Computed values

| Formula | Space group | Case | Functional | Remark | Binding energy (positive if they attract) [eV] |
|---|---|---|---|---|---|
| Ru | P63/mmc | Mo-O pair (Mo on Ru's site and interstitial O), 96-site supercell, 1.89 Å apart, sharing no host neighbours, O beside 3 Ru | DFT (r2SCAN) | not checked against measurements | 0.344 |